First-principles data

r²SCAN+D3(BJ)-ATM gives ordered InP0.4Sb0.6 in I-4m2, tetragonal (remark: doubtful: the gap is so narrow that the bands may be crossed or inverted) a theoretical smallest direct gap of 0.099 eV.
r2SCAN meta-GGA gives PbCO2Cl in C2/m a static permittivity of 31.7.
r²SCAN+D4 gives Ca2Ga4Sr in Immm, orthorhombic (ε_biax = +3.6% in the (001) plane) a density of states within about 0.2 eV of the Fermi level of 0.523 states/eV per atom, an energy relative to the unstrained cell of 16.23 meV/atom and a mean in-plane stress, positive in tension of 2.664 GPa.
PET-OMat-S (machine-learned potential) gives half-Heusler RhSbTi a bulk modulus of 149 GPa.